Simulation summary

Crystal	Space group	Method	Result
monoclinic LiN3	C2/m, no. 12	DFT (r2SCAN)	average vibrational frequency of the lithium atoms 284 1/cm; average vibrational frequency of the nitrogen atoms 644 1/cm
orthorhombic K2PbCu(NO2)6	Fmmm, no. 69	DFT (r2SCAN)	average vibrational frequency of the potassium atoms 70 1/cm; average vibrational frequency of the lead atoms 74 1/cm; average vibrational frequency of the copper atoms 169 1/cm; average vibrational frequency of the nitrogen atoms 712 1/cm; average vibrational frequency of the oxygen atoms 417 1/cm
tetragonal YSF	-	DFT (r2SCAN)	average vibrational frequency of the yttrium atoms 160 1/cm; average vibrational frequency of the sulfur atoms 257 1/cm; average vibrational frequency of the fluorine atoms 274 1/cm
BaCaS2	R-3m	r2SCAN+rVV10	average vibrational frequency of the barium atoms 95 1/cm; average vibrational frequency of the calcium atoms 171 1/cm; average vibrational frequency of the sulfur atoms 197 1/cm
hexagonal Y3AgSiS7	P63, no. 173	DFT (r2SCAN)	average vibrational frequency of the silver atoms 115 1/cm; average vibrational frequency of the yttrium atoms 128 1/cm; average vibrational frequency of the silicon atoms 394 1/cm; average vibrational frequency of the sulfur atoms 247 1/cm
hexagonal GeSb2Te4	-	r2SCAN+rVV10	average vibrational frequency of the germanium atoms 91 1/cm; average vibrational frequency of the antimony atoms 89 1/cm; average vibrational frequency of the tellurium atoms 91 1/cm
D022 VAl3	-	DFT (r2SCAN)	average vibrational frequency of the vanadium atoms 254 1/cm; average vibrational frequency of the aluminum atoms 296 1/cm
tetragonal BaMgBiF	P4/nmm, no. 129	r2SCAN+rVV10	average vibrational frequency of the barium atoms 90 1/cm; average vibrational frequency of the magnesium atoms 214 1/cm; average vibrational frequency of the bismuth atoms 75 1/cm; average vibrational frequency of the fluorine atoms 207 1/cm
rhombohedral Cs2LiInCl6	R-3m, no. 166	r2SCAN+rVV10	average vibrational frequency of the cesium atoms 55 1/cm; average vibrational frequency of the lithium atoms 227 1/cm; average vibrational frequency of the indium atoms 135 1/cm; average vibrational frequency of the chlorine atoms 151 1/cm
K3OCl	Pnma	r2SCAN+rVV10	average vibrational frequency of the potassium atoms 115 1/cm; average vibrational frequency of the oxygen atoms 265 1/cm; average vibrational frequency of the chlorine atoms 103 1/cm
defect chalcopyrite HgGa2Se4	I-4	r2SCAN+rVV10	average vibrational frequency of the mercury atoms 63 1/cm; average vibrational frequency of the gallium atoms 176 1/cm; average vibrational frequency of the selenium atoms 152 1/cm
tetragonal MnAl2Te4	I-42m, no. 121	r2SCAN+rVV10	average vibrational frequency of the manganese atoms 158 1/cm; average vibrational frequency of the aluminum atoms 275 1/cm; average vibrational frequency of the tellurium atoms 102 1/cm
hexagonal SrAlSi	P-6m2, no. 187	DFT (r2SCAN)	average vibrational frequency of the strontium atoms 110 1/cm; average vibrational frequency of the aluminum atoms 242 1/cm; average vibrational frequency of the silicon atoms 244 1/cm
NiTi4(PO4)6	R-3	r2SCAN+U	average vibrational frequency of the nickel atoms 179 1/cm; average vibrational frequency of the titanium atoms 336 1/cm; average vibrational frequency of the phosphorus atoms 644 1/cm; average vibrational frequency of the oxygen atoms 512 1/cm
monoclinic Ga3AlN4	Cm, no. 8	DFT (r2SCAN)	average vibrational frequency of the gallium atoms 244 1/cm; average vibrational frequency of the aluminum atoms 428 1/cm; average vibrational frequency of the nitrogen atoms 606 1/cm
orthorhombic Ba4Ru3O10	Cmce, no. 64	DFT (r2SCAN)	average vibrational frequency of the barium atoms 98 1/cm; average vibrational frequency of the ruthenium atoms 254 1/cm; average vibrational frequency of the oxygen atoms 379 1/cm